DFT results

rock-salt YSe [Fm-3m]
functional: DFT (PBEsol)
elastic stiffness coefficient c44: 14.32 GPa